| Formula | Case | Functional | Remark | Piezoelectric strain coefficient d33 [pm/V] | Piezoelectric strain coefficient d31 [pm/V] | Piezoelectric strain coefficient d15 [pm/V] | Clamped-film piezoelectric coefficient d33,f along c [pm/V] |
|---|---|---|---|---|---|---|---|
| wurtzite Al0.83Sc0.17N with La on 16.7% of the cation sites | stress-free, one quasi-random Al32Sc8La8N48 cell, single domain | r2SCAN meta-GGA | the same calculation in r2SCAN+rVV10 missed its lab check | 12.8 | -5.4 | -8.1 | 7.76 |